First-principles data

We ran r2SCAN on TaRu2Co intermetallic (P4/mmm, no. 123) and found that its N(E) within ~0.2 eV of EF is 1.029 states/eV per atom, its mean Fermi velocity ⟨vF⟩ is 4.091 10⁵ m/s, its direction-averaged Drude plasma frequency is 6.479 eV, its free-carrier plasma energy in the ab plane is 6.480 eV, its ωp ∥ c is 6.479 eV and its orientation-averaged ρλ product is 5.924 10⁻¹⁶ Ω m².
We ran HSE06 on InNbO4 (Cmcm) and found that its E_f is -2.22 eV per atom.
We ran r2SCAN+D3(BJ) on the barium bismuth oxide BaBi2O4 (C2/m, no. 12) (under 3 GPa) (remark: without LO-TO splitting) and found that its highest Γ-point phonon frequency is 668 cm-1.
When TiCu2Al3 intermetallic (Pm, no. 6) is calculated with optPBE-vdW, the N(E) within ~0.2 eV of EF is 0.408 states/eV per atom.
We ran MACE-MPA-0 (machine-learned potential) on the tungsten titanium vanadium carbide WTi2VC4 (R3m, no. 160) and found that its E_f is -0.55 eV per atom.
We ran optB88-vdW on Ca2AgCd intermetallic (P4/mmm, no. 123) (remark: doubtful) and found that its mean Fermi velocity ⟨vF⟩ is 4.958 10⁵ m/s.
We ran r2SCAN on Rh2CuAl3 (Cmmm) and found that its volume per atom is 13.2 Å^3/atom.
We ran PBEsol on AgAlO2 (P63/mmc) (+2% uniaxial strain along [0001]) and found that its calculated electronic band gap is 1.38 eV. As measured, unstrained AgAlO2 (orthorhombic β, Pna21) has a band gap of 2.95 eV.
When Hf3PbO8 (Immm) (-3% biaxial strain in the (001) plane) is calculated with r2SCAN, the volume per atom is 12.3 Å^3/atom.
When the strontium aluminum telluride SrAl2Te4 (P4/nbm, no. 125) is calculated with r2SCAN, the E_f is -1.02 eV per atom.
We ran PBEsol on InGaSeS (Pm, no. 6) and found that its E_f is -0.44 eV per atom.
We ran mBJ on HfTi2SiO8 (Imm2, no. 44) (using the HfTi2GeO8 cell parameters) and found that its calculated electronic band gap is 2.90 eV.
When La2B3C (Imm2, no. 44) is calculated with HSE06, the volume per atom is 12.8 Å^3/atom.
We ran HSE06 on AuAsS (Pnma, no. 62) and found that its E_f is 0.02 eV per atom.
We ran revM06 on AgZnPO4 (I-4, no. 82) ((001) plane strained biaxially by -1.6%) and found that its calculated smallest direct gap is 6.397 eV, its E_strain is 1.223 meV per atom and its average in-plane stress (σxx + σyy)/2 (tensile > 0) is -0.830 GPa.
When the magnesium tungsten silicide MgW2Si2 (P4/mbm, no. 127) is calculated with r2SCAN, the E_f is -0.07 eV per atom.